Compound, Case, Theory, Remark, Result
"fluorinated monoclinic HfO2(001), with 7.6 bridging F per nm²", "C atom (in C3H9Si; bonded to 3 H and Si; C-Si 1.86 Å; one of 2 alike) of reacted SiMe3Cl (split into C3H9Si (on O) and Cl (on Hf)), coverage 0.95 per nm²", HSE06 ΔSCF on r²SCAN+rVV10 geometries, "its lab check passed, but had no case like this; one of several forms of this termination; the surface is metastable, as it has a lower form; other products may be lower", "C 1s BE (vs. E_vac of the adsorbate-free surface, one-point calibration to experiment) 289.35 eV"
0.5 ML O(3-fold hollow)/Mo(110)-(2×1), "C atom (bonded to O and Ru, and to 2 Mo of the surface) of intact adsorbed RuCpEt(CO)2, coverage 0.89 per nm²", RPBE ΔSCF on r²SCAN+rVV10 geometries, "its lab check passed, but had no case like this", C 1s core-electron binding energy (CEBE) from E_F on a scale anchored to one measured line 285.38 eV
"bare, unpassivated (0001) surface of the α polymorph of Al2O3", "C atom (in C4H10Ga; bonded to 3 H and C; C-C 1.54 Å) of reacted GaEt3 (split into C4H10Ga (on Al and O) and C2H5 (on Al)), coverage 0.73 per nm²", r²SCAN ΔSCF on r²SCAN+rVV10 geometries, "its lab check passed, but had no case like this; other products may be lower", "C 1s BE (vs. E_vac of the adsorbate-free surface, one-point calibration to experiment) 290.00 eV"
adsorbate-free Ru(0001), "C atom (bonded to H, O and C, and to 2 Ru of the surface) of intact adsorbed butanal, coverage 0.99 per nm²", r²SCAN ΔSCF on r²SCAN+rVV10 geometries, "its lab check passed, but had no case like this", C 1s core-electron binding energy (CEBE) from E_F on a scale anchored to one measured line 285.54 eV